At the PET-OMAD-S (machine-learned potential) level, W6PdZn (P4/mmm) shows a Hill shear modulus of 81.09 GPa, an E_VRH of 222.2 GPa, an elastic stiffness constant C11 of 329.0 GPa, an elastic stiffness constant C12 of 253.3 GPa, an elastic stiffness constant C13 of 273.2 GPa and an elastic stiffness constant C33 of 312.8 GPa.